Simulation summary

crystal	symmetry	case	method	remark	result
HfZrO4	Cmmm	Re on Hf's site	DD-RSH-CAM	-	distance from the Re atom to its nearest neighbour, O (charge 0) 2.04 Å; displacement of the Re atom from the lattice site (charge 0) 0.00 Å; distance from the Re atom to its nearest neighbour, O (charge -1) 2.06 Å; displacement of the Re atom from the lattice site (charge -1) 0.00 Å; distance from the Re atom to its nearest neighbour, O (charge -2) 2.14 Å; displacement of the Re atom from the lattice site (charge -2) 0.06 Å
Ni(CH2CHCH2)2 adsorbed on the mixed nickel/silicon-terminated (111) face of NiSi already covered with 1.7 CH2CHCH2 species per square nanometer	-	slab cell with a surface area of 1.16 nm²	RPBE//rev-vdW-DF2	the same calculation in rev-vdW-DF2 missed its lab check on clean surfaces; the layer rearranges into a higher form than its reference, and a lower one may exist; it binds differently on the clean surface	change in adsorption energy from the clean surface (positive if weaker) 1.39 eV
hydroxyl-covered monoclinic ZrO2(-111) with a bridging OH density of 4.5 × 10¹⁴ cm⁻²	-	F atom (bonded to S, and to Zr of the surface) of intact adsorbed SF6, surface coverage 0.75 nm⁻²	HSE06 ΔSCF on r2SCAN+rVV10 geometries	its lab check passed, but had no case like this; less sure, as electrons probably drifted into a level that the hole pulls down	core-level F 1s binding energy (from the vacuum level of the adsorbate-free surface, calibrated to one measured line) 693.79 eV
gas-phase silylation Ir(Me-amd)(CO)2 + Si2H6 → Ir(SiH3)(CO)2 + SiH3N(C(CH3)(NCH3))(CH3)	-	Me-amd: N,N'-dimethylacetamidinate	PW6B95-D3(BJ)//ωB97X-D3(BJ)	not checked against measurements	reaction enthalpy at 298 K 59.5 kJ/mol
amorphous InGaZnO_x (In/Ga/Zn molar ratio 1/4/1)	-	O atom (bonded to 1 In and 2 Ga; 2.73 Å from the defect) at an O vacancy with one H 3.1 Å away (charge -1; as H on metal; the missing O was bonded to 3 Ga; the metals nearest to the vacant site are Ga at 1.6 Å, Ga at 2.3 Å, Ga at 2.6 Å, Ga at 3.0 Å and Zn at 3.2 Å)	HSE06 on r2SCAN geometries	such values missed their lab check; a learned potential made the glass; it may ionize in a larger cell; metals trap two of the electrons, and in HSE06 such forms are almost never as stable as charge +1; includes a lasting rearrangement of the glass	quadrupole coupling C_Q of ¹⁷O 4.85 MHz
GaN	P63mc	recoiling Ga atom, wurtzite structure, bonded to 4 N, 192-atom cell at 0 K, kicked along [0.78 0.11 -0.89 -1], 52° from pointing at a bonded neighbour, on a line that passes 1.1 Å from the Ga atom 4.4 Å ahead, one trajectory after a recoil of 29.7 eV	r2SCAN molecular dynamics	-	number of vacant Ga sites left 1; number of vacant N sites left 0.00; number of atoms left out of place (interstitial, shifted or on another element's site) 1; number of atoms that took a like atom's site 0.00; final distance of the struck atom from its site 4.3 Å
monolayer HfS2 on a polar monolayer of CuInP2Se6	-	√3×√3 on 1×1 cells, rotated by 30°, the polar layer strained to fit, the polar layer's dipole towards HfS2, which lies on its side with the Cu	optB86b-vdW	not checked against measurements; rough, as the gap is nearly or fully closed	valence band offset (HfS2's edge minus the polar layer's) -1.083 eV; valence band edge of HfS2 relative to the vacuum below the polar layer -6.656 eV; conduction band offset (HfS2's edge minus the polar layer's) -0.911 eV; conduction band edge of HfS2 relative to the vacuum below the polar layer -5.467 eV
GaSb (F-43m) with Te on 3.12% of the Sb sites (5.5×10²⁰ cm⁻³)	-	periodic array of neutral dopants, at the undoped r2SCAN+rVV10 lattice, no spin-orbit coupling	LAK on r2SCAN geometries	the same calculation in HSE06 missed its lab check	calculated change in the band gap (undoped host with as many electrons in jellium) -0.005 eV
bare Ag(111)	-	ordered monolayer of the thiol C11H22S (R-SH → RS* + ½ H2, R = undec-10-enyl)	BEEF-vdW on rev-vdW-DF2 geometries	not checked against measurements; without the metal adatoms that real thiolates bind; a small difference, which magnifies errors	reaction energy per added molecule (on going from 3.97 to 4.63 per nm², negative if favourable) -0.5 eV; reaction energy per added molecule (on going from 4.63 to 5.56 per nm², negative if favourable) 0.3 eV
amorphous phase of GeO2	-	one N2 molecule, at one cell's bottleneck, in a ring of 7 Ge and 7 O atoms, centred 2.38 Å from the nearest atom of the undisturbed glass, closest contact N to O 2.70 Å	r2SCAN+rVV10	not checked against measurements; a learned potential made the glass	barrier to permeation (highest point of the easiest path through the glass, relative to the free gas) 0.43 eV; barrier to diffusion (highest point of the easiest path through the glass, relative to the lowest site) 0.71 eV; zero-point correction to the barrier to permeation 0.04 eV
ligand-exchange pathway from SiH3F + BH3 to SiH4 + BH2F in the gas phase	-	-	ωB97X-D3(BJ)	-	Si-H distance (new bond in the first product) 1.48 Å; Si-H Mayer bond order (new bond in the first product) 0.96; Hirshfeld charge on the Si in the first product 0.29 e; B-F distance (new bond in the second product) 1.32 Å; B-F Mayer bond order (new bond in the second product) 1.21; Hirshfeld charge on the B in the second product 0.26 e
surface reaction CH3OH(ads) → CH3(ads) + OH(ads) on PF3-covered Rh(111) (3.0 PF3 per nm²)	-	slab cell with a surface area of 1.01 nm²	rev-vdW-DF2	not checked against measurements	reaction energy (each species adsorbed separately) -0.07 eV
amorphous InGaZnO_x (In/Ga/Zn molar ratio 10/1/1)	-	O atom (of those within 4 Å) whose 1s level changes most at interstitial H (charge -1)	HSE06 ΔSCF on r2SCAN geometries	not checked against measurements; a learned potential made the glass; without the cell's charged background, about 0.2 eV higher per unit of positive charge; some sites aren't minima in HSE06; some sites include a lasting rearrangement of the glass; most sites probably have a lower form	core-level O 1s binding-energy shift (relative to its element's mean in the defect-free film, mean over 28 sites) -0.14 eV; core-level O 1s binding-energy shift (relative to its element's mean in the defect-free film, lowest of 28 sites) -0.86 eV; core-level O 1s binding-energy shift (relative to its element's mean in the defect-free film, highest of 28 sites) 0.78 eV; core-level O 1s binding-energy shift (relative to its element's mean in the defect-free film, mean over the 10 sites where it's bonded to 3 In) -0.53 eV; core-level O 1s binding-energy shift (relative to its element's mean in the defect-free film, mean over the 6 sites where it's bonded to 3 In and 1 Ga) 0.24 eV; core-level O 1s binding-energy shift (relative to its element's mean in the defect-free film, mean over the 4 sites where it's bonded to 4 In) 0.19 eV
dissociation of adsorbed CH3CH2I into adsorbed CH2CH2I and H on Ru(0001) with 1.9 preadsorbed Cp ligands per nm²	-	slab cell with a surface area of 1.59 nm²	optB88-vdW//rev-vdW-DF2	the same calculation in rev-vdW-DF2 missed its lab check on clean surfaces' barriers; any barrier to entering the layer is left out; the saddle is mainly another motion than the bond's breaking; a reactant or product has no intact minimum; further bonds break past the saddle	energy of the transition state relative to the gas-phase reactant -1.12 eV
the aqueous cleavage of the Ga-O bond of Ga(OH)2(H2O)-OGa(OH)2(H2O) (a cluster model of Ga2O3) by HCl	-	3 further explicit waters, etchant at 1 mol/L, its parts already together, a path on which the metal first binds the new group	ωB97M-V/SMD//B3LYP-D4	this method missed its lab check; the metal has fewer neighbors than in many solids, so may react far more easily than its film; the metal may hold too few waters; ωB97M-V's barriers on metals are below measured ones; forms with a further bridge, which can be much lower, were left out	gas-phase electronic part of the Gibbs energy barrier at 25 °C 24.0 kJ/mol; continuum solvation part of the Gibbs energy barrier at 25 °C 4.3 kJ/mol; zero-point part of the Gibbs energy barrier at 25 °C -2.2 kJ/mol; entropic (-TΔS) part of the Gibbs energy barrier at 25 °C 3.1 kJ/mol
CaO:Zn (rock salt, 2 Zn_Ca in 16 f.u.)	-	one quasi-random cell, stress-free, space group Fmm2, pseudocubic axes a ≤ b ≤ c	r2SCAN+rVV10	this method missed its lab check; functionals disagree on whether it's polar	soft-mode frequency along a 76 cm-1; soft-mode frequency along b 39 cm-1; soft-mode frequency along c 39 cm-1; soft-mode share of the ionic permittivity along a 0.56; soft-mode share of the ionic permittivity along b 0.59; soft-mode share of the ionic permittivity along c 0.59
amorphous In-Ga oxide (In:Ga = 1:2)	-	In atom (bonded to 5 O; 3.81 Å from the defect) at an O vacancy with one H 3.6 Å away (charge -1; as H on metal; the missing O was bonded to 1 In and 2 Ga; the metals nearest to the vacant site are In at 1.5 Å, Ga at 1.7 Å, In at 2.5 Å, Ga at 3.0 Å and Ga at 3.3 Å)	LAK on r2SCAN geometries	such values missed their lab check, which had only other elements; a learned potential made the glass; metals trap two of the electrons, and in HSE06 such forms are almost never as stable as charge +1; the sign means little, as η is near 1	quadrupole coupling C_Q of ¹¹⁵In -173 MHz
m-HfO2	-	substitutional Sc on the Hf site complexed with substitutional N on the O site, charge -1, spin 1/2, on the O site with 4 Hf at a mean 2.20 Å, about C1 symmetry, nucleus: O with 4 Hf at 2.12 to 2.29 Å, 2.61 Å from the atom with the most spin	PBEsol on HSE06 geometries	this charge is never the stable one	isotropic ¹⁷O hyperfine coupling a -9.65 MHz; axial ¹⁷O hyperfine coupling b (A∥ = a + 2b) -5.47 MHz; net spin on the atom (in its Voronoi cell) 0.033 electrons
alpha-quartz SiO2	P3221	B on Si's site next to S on O's site, charge 0, spin 1/2, about C1 symmetry, nucleus: O with 1 B at 1.37 Å and 1 Si at 1.60 Å, 2.96 Å from the atom with the most spin	HSE06	-	principal ¹⁷O hyperfine value (smallest in size) -0.18 MHz; principal ¹⁷O hyperfine value (middle in size) -0.18 MHz; principal ¹⁷O hyperfine value (largest in size) -11.6 MHz; core-polarization part of the isotropic ¹⁷O hyperfine coupling 2.92 MHz
first transition state in the aqueous cleavage of the Ge-Si bond of Ge(OH)2-Si on an edge of a ten-atom cage cut from silicon and capped with H, as on a (100) face, with Si elsewhere (a cluster model of SiGe) by HF	-	3 further explicit waters, etchant at 1 mol/L, associative path; at this point: Ge-F forms	ωB97M-V/SMD//B3LYP-D4	-	Ge-Si Wiberg bond order (bond to the leaving group) 0.93; intrinsic atomic orbital charge on the central Ge 0.88 e; intrinsic atomic orbital charge on the leaving Si 0.06 e; Ge-F Wiberg bond order (forming bond) 0.13
reaction HI* → H* + I* on Si-terminated tetragonal MoSi2(112) precovered with 6.5 I per nm²	-	slab cell with a surface area of 1.24 nm²	rev-vdW-DF2	this method missed its lab check on clean surfaces' barriers; the surface itself rearranges; the layer has a lower arrangement that the search missed	activation barrier from the adsorbed reactant 0.31 eV
solid Fe(C5F5)(C5H5) (C5F5 has SMILES Fc1c(F)c(F)[c-](F)c1F)	-	2 formula units per primitive cell of the P21/m molecular crystal	r2SCAN+rVV10//rev-vdW-DF2	the same calculation in rev-vdW-DF2 missed its lab check on differences between like compounds; melting and decomposition are ignored	log10 of the vapor pressure in Pa (0 °C) -1.9; log10 of the vapor pressure in Pa (25 °C) -0.6; log10 of the vapor pressure in Pa (50 °C) 0.6; log10 of the vapor pressure in Pa (100 °C) 2.4; sublimation temperature at a vapor pressure of 1 Torr 364 K
Nb in place of one Rh atom 0.2 Å below the Al/Rh-terminated RhAl(110) surface	-	-	rev-vdW-DF2	-	height of Nb above the clean surface's top atoms 0.18 Å; displacement of Nb from the lattice site 0.37 Å; distance from Nb to the nearest Al 2.70 Å; distance from Nb to the nearest Rh 2.92 Å; Bader charge of Nb 0.10 e; largest displacement of a host atom 0.14 Å
the gas-phase oxidative addition Pt(CH3)2(CO) + HBr → PtH(CH3)2Br(CO)	-	-	PW6B95-D3(BJ)//ωB97X-D3(BJ)	the same calculation in ωB97M-V missed its lab check on activation energies; part of the path wasn't followed, so the barrier may be higher	transition-state enthalpy at 298 K (relative to the separated reactants, singlet path) -30.9 kJ/mol